Computed values

According to RPBE//rev-vdW-DF2, the reaction Ru(EtCp)(dmpd)* + O* → Ru(CH3C(CH)CHC(CH2)CH3)(EtCp)* + OH* on Ru(10-15) (dmpd: 2,4-dimethylpentadienyl) (remark: this method puts whole depositions too far uphill) has an energy of reaction with all species adsorbed separately of -0.71 eV.

According to r²SCAN+rVV10//rev-vdW-DF2, the elementary step CNH₂* + * → NH₂* + C* on Mo(110) (remark: not checked against measurements) has an energy of reaction with all species adsorbed separately of -0.89 eV.